| crystal | case | method | magnetic moment [μB/atom] |
|---|---|---|---|
| Ge1 Mn1 Y1 | slab cut parallel to the (001) plane, film thickness ~14 Å, plane indexed on the ordered lattice | GGA-PBEsol | 0.66 |